Computed values

r²SCAN predicts that Ce2NHCl2 in Ibam has an energy of formation of -2.04 eV/atom.
r²SCAN+U+rVV10 gives C2H9Cl2NNiO4 in P21 an elastic constant (C44) of 16.7 GPa, an elastic constant (C55) of 14.9 GPa, an elastic constant (C66) of 16.1 GPa, an elastic constant (C15) of 1.0 GPa, an elastic constant (C25) of -0.4 GPa and an elastic constant (C35) of -5.3 GPa.
r²SCAN predicts that Y2RhGe in P21/m has a colour CIELAB (L*) of 77, a colour CIELAB (a*) of -1, a colour CIELAB (b*) of 9 and a colour CIELAB (C*) of 9.
r²SCAN gives Dy2TmN3 in P-3m1 a distance to the next valence band of 0.00 eV.
r²SCAN gives V2IrC in R3m a calculated band gap with spin-orbit coupling of 0.00 eV.
r²SCAN+rVV10 predicts that C16H36N4NiO4P2S4 in P-1 has a mean Bader basin volume (S) of 27.7 Å³.
r²SCAN gives Ba5CaMg6 in Immm a reflectance (450 nm) of 54 %, a reflectance (550 nm) of 56 %, a reflectance (633 nm) of 53 % and a reflectance (650 nm) of 52 %.
r²SCAN gives SrRuF6 in P-1 a mean electron mass of 7.00 m_e.